r²SCAN predicts that substitutional Mn on the Sc site at the Al₃Sc(111)/Ti(0001) coincidence interface (energetically most stable site, one solute per 0.87 nm², matched 1:4 in surface cells, 0° rotated, Ti at -1.6% and -1.6% strain) (remark: an idealized interface, with no sites tried inside the Ti) has a nearest Al neighbour distance from the Mn solute of 2.74 Å, a nearest Ti neighbour distance from the Mn solute of 2.98 Å, a magnetic moment of the Mn solute (Hirshfeld) of 3.46 Bohr magnetons and a Voronoi volume V_V of solute Mn of 16.2 Å^3.